- monoclinic MgZn₄O₅ in C2/m: DFT-r2SCAN formation energy -1.82 eV/atom
- cubic Si₇Ge in P4̄3m, Sb_Ge, sublattice concentration 1/4: DFT-PBEsol (remark: doubtful) net spin moment of the cell 0.187 μB, largest spin moment on one atom 0.004 μB
- tetragonal Sr₂TiSnO₆ (100) surface in I4/m, film thickness 11.2 Å: rigid-ion Morse (force field) (remark: doubtful) surface energy 1.68 J/m2
- monoclinic Sn₃SiS₈ in C2: DFT-PBE mean distance from Sn to its 4 nearest neighbours 2.438 Å
- orthorhombic W₂CoNi (110) surface in Pmmm, film thickness 8.6 Å: DFT-PBEsol calculated band gap 0.00 eV
- tetragonal TiWRuCu (110) surface in P4mm, film thickness 6.6 Å: MACE-MPA-0 (machine-learned potential) surface energy 2.08 J/m2
- orthorhombic HfSnS₄ in Imma, Ga_Sn, sublattice concentration 1/4: PET-OMat-S+D3(BJ) (machine-learned potential) substitution energy 0.58 eV
- tetragonal SrCo₂As₂ in I4/mmm: DFT-PBEsol density of states within about 0.4 eV of the Fermi level 0.760 states/eV per atom, spin polarisation near the Fermi level 12.81 %, largest spin moment on one atom 0.492 μB
- CdHg4S5 in Imm2, (100) surface, 4.2 Å film: DFT-HSE06 calculated band gap 2.24 eV
- hexagonal NbWTe₄ in P6̄m2, neutral v_W, relative to the pure elements, supercell of 24 atoms: PET-OMAD-S (machine-learned potential) (remark: doubtful: it includes the strain energy of another functional's geometry) formation energy 2.22 eV
- monoclinic Mn₃P₂ in C2/m: DFT (LDA) density of states within about 0.4 eV of the Fermi level 1.008 states/eV per atom, spin polarisation near the Fermi level -10.48 %, largest spin moment on one atom 2.587 μB
- monoclinic Cd₈SeSTe₆ in Cm: Stillinger-Weber (force field) transverse speed of sound in a polycrystal 1.978 km/s, elastic Debye temperature 207.1 K
- orthorhombic Na₂AlGaF₈ in Amm2: DFT-r2SCAN volume 12.4 Å³/atom
- orthorhombic Ti₂CN in Pmmm, Zr_Ti (next to 6 N), Zr doping level: 16.7%: DFT-PBE density of states within about 0.4 eV of the Fermi level 0.300 states/eV per atom
- AlB₂, slab cut parallel to the (112̄0) plane, ≈8 Å thick, Al → W substitution at the outermost Al sites: WC density of states within about 0.2 eV of the Fermi level 0.238 states/eV per atom
- tetragonal NaYZnN₂ in I4mm: DFT-PBE lattice constant a 3.530 Å, lattice constant c 12.44 Å, density 4.398 g/cm³, mean distance to the nearest neighbour 2.021 Å, shortest distance between two atoms 1.814 Å